half-Heusler BiPdSc (F$\bar{4}$3m), V$_{Bi}$[0] defect, in the bismuth-rich limit by r²SCAN (remark: ends as Pd on Bi's site beside a vacancy of Pd) -> defect formation energy 3.3 eV
2H-MoS$_2$ (P6$_3$/mmc), F$_{S}$–P$_{S}$ complex by HSE06 -> (0/−1) charge transition level above the VBM 1.00 eV, (0/−1) charge transition level below the CBM 0.43 eV
Ca3AsCl3 (Pm-3m), interstitial Cl by r²SCAN+rVV10 with HSE06 band edges (remark: further charges may be stable) -> luminescence band width at 300 K for capture of an electron by the defect with charge 0 0.45 eV
Ba3ZnO4 (R-3c), (0001) surface, ending in half a plane of O over Ba3ZnO3, from the bulk band edges by r²SCAN -> electron affinity 0.5 eV
wolframite-type MoMgO$_4$ (001) surface, O termination above O and MgMo by r²SCAN -> isotropic part of the surface stress tensor (positive for tension) 0.0 N/m
fluoroperovskite CaCsF$_3$, V$_{F}$ defect, growth conditions giving the lowest defect formation energy by r²SCAN with HSE06 band edges -> formation energy in the +1 charge state with the Fermi level at the valence band maximum -5.89 eV, formation energy in the 0 charge state with the Fermi level at the valence band maximum 0.90 eV, formation energy in the -1 charge state with the Fermi level at the valence band maximum 9.57 eV
zinc-blende CdS (F$\bar{4}$3m), Li$_{Cd}$ defect, growth conditions giving the lowest defect formation energy by r²SCAN with HSE06 band edges (remark: further charges may be stable) -> defect formation energy at mid-gap 0.44 eV
Nb$_2$O$_{14}$S$_3$ (Pna2$_1$), Ta$_{Nb}$ defect, 4a site at (0.06, 0.12, 0) by r²SCAN with HSE06 band edges (remark: Its formation energy is below zero at every Fermi level, so either the crystal takes up this defect in bulk, or a competing phase that would limit it isn't listed) -> 0–0 transition energy for electron capture starting from charge state +1 3.33 eV, Franck–Condon shift for electron capture at charge +1 1.49 eV, average vibrational quantum for electron capture by a centre of charge +1 86 meV, Huang–Rhys factor S (lower bound, electron capture, q = +1) 17.3, classical CC-diagram barrier to nonradiative electron trapping by a defect of charge +1 0.57 eV, vertical emission energy for radiative electron capture by the +1 state 1.84 eV
MgBa$_4$Si$_2$N$_6$ (Fddd), H$_{i}$ defect, growth conditions giving the lowest defect formation energy by r²SCAN with HSE06 band edges -> defect formation energy at mid-gap 0.66 eV
Al$_2$Ag$_2$Te$_3$Se (001) surface (C2), Te termination above Al and, on the other side, Ag termination above Te by r²SCAN+rVV10 -> γ$_{avg}$ 0.47 J/m^2, directionally averaged mean tensile surface stress f 0.2 N/m
Ag2CdSiTe2Se2 (C2), (001) surface, ending in half a plane of Cd over Te by r²SCAN+rVV10 -> displacement of surface cadmium atoms away from the middle of the slab -1.68 angstrom
Pt$_2$Pd$_3$Mn (010) surface (Cmmm), PdPt termination above MnPd by r²SCAN -> displacement of surface palladium atoms away from the middle of the slab 0.03 angstrom, displacement of surface platinum atoms away from the middle of the slab -0.09 angstrom
Sn$_4$Ni$_3$ (10$\bar{1}$1) surface (R$\bar{3}$m), Sn termination above Sn and Ni by r²SCAN -> work function Φ 4.5 eV
BiInPd$_2$Hf$_2$ (110) surface (I$\bar{4}$2d), BiInPd2Hf2 termination above BiInPd2Hf2 by r²SCAN -> isotropic part of the surface stress tensor (positive for tension) 1.3 N/m
CdSbP (C2), V$_{Cd}$ defect, 2b lattice site, (x, y, z) = (0, 0.31, 0.5), growth limit where this defect forms most easily by r²SCAN+rVV10 with HSE06 band edges (remark: further charges may be stable) -> formation energy in the 0 charge state with the Fermi level at the valence band maximum 1.76 eV, formation energy in the -2 charge state with the Fermi level at the valence band maximum 2.16 eV
MnMgY$_2$O$_6$ (31$\bar{1}$) surface (C2/m), 2 O termination above O by r²SCAN+U -> displacement of surface oxygen atoms away from the middle of the slab -0.13 angstrom
In$_x$Y$_{1-x}$N (x = 0.933) (P6$_3$mc), random mixed crystal by r²SCAN -> mixing energy per atom (ΔE$_{mix}$) 13.4 meV atom⁻¹, regular solution parameter Ω 0.430 eV per shared site, volumetric mass density 6.70 g/cm3, excess volume over the linear Vegard interpolation between end members 0.2 %
orthorhombic Ta$_3$N$_5$, Li$_{i}$ defect by HSE06 -> (+1/0) charge transition level above the VBM 2.24 eV, (+1/0) charge transition level below the CBM 0.00 eV
AlNaK$_2$P$_2$ (Ibam), V$_{K}$[0] defect, in the potassium-rich limit by r²SCAN+rVV10 -> defect formation energy 1.9 eV
CaAl2Te4 (P4/nbm), Al on Ca's site, in the growth that favours it most by r²SCAN+rVV10 with HSE06 band edges -> defect formation energy at mid-gap 1.69 eV
NiAs-type ScTe (P63/mmc), (10-11) surface, ending in Sc over Te by r²SCAN+rVV10 -> work function Φ 3.3 eV
Na$_2$KBN$_2$ (100) surface (I4/mmm), Na2KBN2 termination above Na2KBN2 by r²SCAN -> lowest empty surface level below the bottom of the conduction band 1.30 eV, isotropic part of the surface stress tensor (positive for tension) 0.3 N/m
AlTa$_3$C$_2$ MAX phase (10$\bar{1}$0) surface, a half layer of TaAl termination above TaC by r²SCAN -> surface energy γ 2.8 J/m^2
CaF$_2$ (Fm$\bar{3}$m), La$_{Ca}$–H$_{i}$ complex by PBE0 (remark: the host may rearrange around La_Ca–H_i(-1)) -> (0/−1) charge transition level above the VBM 9.30 eV